{"compound": "orthorhombic Al3PAsSb", "space_group": "C222_1, #20", "system": "at p = 3 GPa", "method": "DD-RSH-CAM", "theoretical Eg (direct) [eV]": 1.777}
{"compound": "tetragonal Co4NiPtGa6", "space_group": "I4/mmm, #139", "system": "at p = 5 GPa", "method": "DFT (r2SCAN)", "lowest optical phonon frequency at Γ (imaginary shown as negative) [cm-1]": 67.57}
{"compound": "triclinic AgInSnTe2Se2", "space_group": "P1, #1", "method": "DFT (r2SCAN)", "reciprocal of the direction-averaged inverse hole effective mass [m₀]": 0.248, "highest zone-center phonon frequency of the computed cell [cm-1]": 219.6, "enthalpy of mixing ΔH_mix from the I-4 end members AgInSnTe4 and AgInSnSe4 [meV/atom]": 6.475}
{"compound": "rhombohedral CdGaAsO", "space_group": "R3m, #160", "method": "MACE-MPA-0 (machine-learned potential)", "remark": "without LO-TO splitting", "highest-frequency Γ mode without LO–TO splitting [cm-1]": 472}
{"compound": "orthorhombic RbAuH2I4", "space_group": "I222, #23", "method": "DFT (r2SCAN)", "density [g/cm3]": 4.772, "average nearest-neighbour interatomic distance [angstrom]": 2.268, "lattice constant a [angstrom]": 6.619, "b [angstrom]": 8.858, "cell length c [angstrom]": 9.402, "Au-site bond length averaged over the 4 nearest neighbours [angstrom]": 2.821}
{"compound": "tetragonal MoCo2B2", "space_group": "I4/mmm, #139", "method": "DFT (PBEsol)", "elastic tensor component C33 [GPa]": 559.4, "elastic tensor component C44 [GPa]": 186.8, "intraband plasma frequency ωp (isotropic average) [eV]": 5.190, "basal-plane Drude plasma energy ħω_p [eV]": 4.297, "ωp ∥ c [eV]": 6.624, "⟨ρλ⟩ (orientational average) [10⁻¹⁶ Ω m²]": 7.323}
{"compound": "Sc4Mo2AsTe", "space_group": "Cmmm", "method": "hybrid DFT (HSE06)", "remark": "without LO-TO splitting", "highest-frequency Γ mode without LO–TO splitting [cm-1]": 267}
{"compound": "RbZnBi", "space_group": "P-6m2", "method": "DFT (PBEsol)", "lowest optical phonon frequency at Γ (imaginary shown as negative) [cm-1]": 55.15}
{"compound": "tetragonal Sc2ZrAg3", "space_group": "P4/mmm, #123", "system": "fixed Sc2ZrPd3 cell", "method": "HSEsol", "density of states within about 0.2 eV of the Fermi energy [states/eV per atom]": 0.685}
{"compound": "Hg2AgAlTe4", "space_group": "I-42m", "method": "PET-OMAD-S (machine-learned potential)", "ΔEf [eV per atom]": -0.21}
{"compound": "orthorhombic Al3GaP2As2", "space_group": "Amm2, #38", "method": "DFT (r2SCAN)", "static dielectric constant κ": 10.5}
{"compound": "rhombohedral Ta2Ni3Rh", "space_group": "R-3m, #166", "method": "DFT (PBEsol)", "G_Hill [GPa]": 115.2, "E_VRH [GPa]": 300.4, "elastic tensor component C11 [GPa]": 428.2, "elastic tensor component C12 [GPa]": 176.2, "elastic tensor component C13 [GPa]": 181.1, "elastic tensor component C33 [GPa]": 373.4}
{"compound": "monoclinic Ac2YTl3Te6", "space_group": "C2/m, #12", "system": "(010) plane strained biaxially by +2%", "method": "DFT (PBEsol)", "strain energy per atom [meV/atom]": 5.237, "mean in-plane stress (negative in compression) [GPa]": 1.113}
{"compound": "FrAgCu2Se2", "space_group": "C2/m", "system": "+1% biaxial strain in the (010) plane", "method": "DFT (r2SCAN)", "mean atomic volume [Å³/atom]": 32.6}
{"compound": "orthorhombic Cu2TeS", "space_group": "Cmc2_1, #36", "method": "hybrid DFT (HSE06)", "ΔEf [eV per atom]": -0.15}
{"compound": "hexagonal Cd5Zn", "space_group": "P-6m2, #187", "method": "DFT (r2SCAN)", "ρ × λ parallel to the c axis [10⁻¹⁶ Ω m²]": 14.29}
{"compound": "orthorhombic cobalt monoboride", "space_group": "Pnma, #62", "system": "(001) plane strained biaxially by -1.6%", "method": "HISS", "lowest optical phonon frequency at Γ (imaginary shown as negative) [cm-1]": 209.3}
{"compound": "orthorhombic bismuth oxysulfide", "space_group": "Pnnm, #58", "method": "MACE-MPA-0 (machine-learned potential)", "mean atomic volume [Å³/atom]": 18.4}
{"compound": "TiNbAu", "space_group": "P4/nmm", "method": "DFT (PBEsol)", "product of resistivity and electron mean free path in the ab plane [10⁻¹⁶ Ω m²]": 7.394, "ρ × λ parallel to the c axis [10⁻¹⁶ Ω m²]": 16.28, "VRH Poisson's ratio": 0.348, "longitudinal sound speed in the polycrystalline material [km/s]": 4.663, "isotropic aggregate VS [km/s]": 2.254, "θD^el [K]": 294.7}
{"compound": "trigonal Mg3Zn3S2Te4", "space_group": "P3m1, #156", "method": "DFT (r2SCAN)", "remark": "without LO-TO splitting", "highest-frequency Γ mode without LO–TO splitting [cm-1]": 379}
{"compound": "RbAuF6", "space_group": "R-3", "method": "DFT (PBEsol)", "reciprocal of the direction-averaged inverse hole effective mass [m₀]": 4.625, "G_Hill [GPa]": 6.56, "E_VRH [GPa]": 16.75, "elastic tensor component C11 [GPa]": 22.02, "elastic tensor component C12 [GPa]": 7.12}
{"compound": "trigonal TiGe3C4", "space_group": "P3m1, #156", "method": "LC-ωPBE", "theoretical Eg (direct) [eV]": 6.979}
{"compound": "tetragonal Cs2TaSBr5", "space_group": "I4mm, #107", "method": "TASK", "remark": "doubtful", "effective mass of electrons [m₀]": 1.90}
{"compound": "tetragonal BaSrBiF", "space_group": "P4/nmm, #129", "method": "r²SCAN+D3(BJ)", "mean atomic volume [Å³/atom]": 32.4}
{"compound": "trigonal VMn3Ga2C2", "space_group": "P3m1, #156", "method": "PET-OMat-S (machine-learned potential)", "ΔEf [eV per atom]": -0.28}
{"compound": "monoclinic GdSbO4", "space_group": "P2/c, #13", "method": "optB86b-vdW+U", "remark": "doubtful", "reciprocal of the direction-averaged inverse hole effective mass [m₀]": 2.874}
{"compound": "cubic HfZrRe4", "space_group": "F-43m, #216", "method": "DFT (PBEsol)", "remark": "doubtful", "intrinsic resistivity at 300 K [μΩ-cm]": 55.1}
{"compound": "Cu2ZnSiSe2Te2", "space_group": "Fmm2", "system": "+2% uniaxial strain along [001]", "method": "PET-OMAD-S (machine-learned potential)", "lowest optical phonon frequency at Γ (imaginary shown as negative) [cm-1]": 56.70}
{"compound": "monoclinic PoCl", "space_group": "C2/m, #12", "method": "DFT-LDA", "remark": "doubtful: it relaxed to a cell whose proportions differ from the given one's by over 8%", "mean atomic volume [Å³/atom]": 27.9}
{"compound": "rhombohedral InGaN2", "space_group": "R3m, #160", "system": "at p = 4 GPa", "method": "GFN1-xTB (tight binding)", "mean atomic volume [Å³/atom]": 14.3}
{"compound": "cubic TaNi5", "space_group": "F-43m, #216", "method": "r²SCAN+rVV10", "density of states within about 0.2 eV of the Fermi energy [states/eV per atom]": 0.680}
{"compound": "orthorhombic ZrNi5", "space_group": "Cmmm, #65", "system": "under uniaxial strain of +0.8% in the [010] direction", "method": "DFT (r2SCAN)", "theoretical bandgap [eV]": 0.00, "lab value": "unstrained ZrNi5 (AuBe5 type, F-43m): band gap 0 eV (a metal, no gap)"}